Computed values

marcasite-type FeSe₂, iridium-for-iron substitution (Ir_Fe), 1 in 8 by LDA (remark: doubtful: it includes the strain energy of another functional's geometry) => energy of substitution 0.80 eV
GaAl₃O₆ (R3, #146), zinc-for-gallium substitution (Zn_Ga), 1 in 4 by PBEsol => energy of substitution 3.07 eV
In3As2Sb (P3m1), Ge substituting for Sb, 1 in 4 by PET-OMat-S (machine-learned potential) => energy of substitution 0.61 eV
Mg3Zn5O8 (Cm), Ga substituting for Zn (site 2 of 4), 1 in 10 by PBE+D3(BJ) (remark: doubtful: it includes the strain energy of another functional's geometry) => energy of substitution -0.02 eV
Ta₃S₂ (Aem2, #39), niobium-for-tantalum substitution (Nb_Ta) (site 4 of 4), 1 in 24 by PBE => energy of substitution -0.08 eV
TaSe₂ (P6₃/mmc, #194), phosphorus-for-selenium substitution (P_Se), 1 in 16 by LDA (remark: doubtful: it includes the strain energy of another functional's geometry) => energy of substitution 1.29 eV
SnSi₄C₅ (P3m1, #156), gallium-for-silicon substitution (Ga_Si) (site 3 of 4), 1 in 12 by MACE-MPA-0 (machine-learned potential) => energy of substitution 1.18 eV
SnGe₅N₈ (R3̄m, #166), carbon-for-nitrogen substitution (C_N) (next to 4 Ge), 1 in 16 by SevenNet-l3i5+D3(BJ) (machine-learned potential) => energy of substitution 2.06 eV
TaSiC₂ (P3m1, #156), titanium-for-tantalum substitution (Ti_Ta) (site 1 of 2), under +1.5% of biaxial strain in the (0001) plane (on the ordered crystal's own axes), 1 in 8 by PBE => energy of substitution -0.69 eV
Mo4Se4TeS3 (Cm), Br substituting for Se (site 1 of 4), 1 in 8 by PBE+D3(BJ) => energy of substitution 1.00 eV
Sn₃S₄Se₂, chlorine-for-sulfur substitution (Cl_S) (site 2 of 4) in a sheet, 1 in 12 by PBE (remark: doubtful: it includes the strain energy of another functional's geometry) => energy of substitution -0.75 eV
Li₂GaAlO₄ (C2/m, #12), cadmium-for-gallium substitution (Cd_Ga), 1 in 4 by PBE (remark: doubtful: it includes the strain energy of another functional's geometry) => energy of substitution 4.65 eV
cubic Laves phase NaPt₂, strontium-for-sodium substitution (Sr_Na), 1 in 8 by SevenNet-l3i5 (machine-learned potential) => energy of substitution -1.98 eV
Be₄PdZn (F4̄3m, #216), nickel-for-zinc substitution (Ni_Zn), 1 in 4 by LDA => energy of substitution -0.55 eV
Ru₄GeSi₃ (R3, #146), antimony-for-silicon substitution (Sb_Si), 1 in 12 by r2SCAN+SOC (remark: doubtful: it includes the strain energy of another functional's geometry) => energy of substitution 2.14 eV
ZrTi₄N₅ (R3̄m, #166), boron-for-nitrogen substitution (B_N) (site 1 of 3), 1 in 20 by MACE-MPA-0 (machine-learned potential) => energy of substitution 1.87 eV
GaAl₅N₆ (P31m, #157), magnesium-for-aluminum substitution (Mg_Al) (site 1 of 2), 1 in 15 by PBE => energy of substitution 3.29 eV
delafossite CuInO2 (R-3m), Si substituting for In, 1 in 7 by PBEsol (remark: doubtful: it includes the strain energy of another functional's geometry) => energy of substitution -1.89 eV
BaThBr₆ (Pmma, #51), scandium-for-thorium substitution (Sc_Th), 1 in 4 by MACE-MPA-0 (machine-learned potential) (remark: doubtful: it includes the strain energy of another functional's geometry) => energy of substitution 2.72 eV
Ga₄AlAs₅ (R3m, #160), silicon-for-gallium substitution (Si_Ga) (site 4 of 4), 1 in 16 by PBE => energy of substitution 1.23 eV
Rh3Al (P63/mmc), Ga substituting for Al, 1 in 6 by PBEsol => energy of substitution 0.60 eV
In₂PAs (Pmn2₁, #31), silicon-for-arsenic substitution (Si_As), 1 in 8 by AM05 (remark: doubtful: it includes the strain energy of another functional's geometry) => energy of substitution 1.54 eV
Ge2Si (C2/m), Ga substituting for Ge (next to 3 Ge and 1 Si), under +0.5% of biaxial strain in the (001) plane ({311} on the underlying cubic axes), 1 in 24 by PW91 (remark: doubtful: it includes the strain energy of another functional's geometry) => energy of substitution 0.13 eV
Cd3SSeTe (P3m1), P substituting for Te, 1 in 4 by PBEsol => energy of substitution 1.15 eV